[WC] Ir, thin film exposing the (0001) face, approximately 13 Å thick, with Pd on the outermost Ir sites: work function = 5.09 eV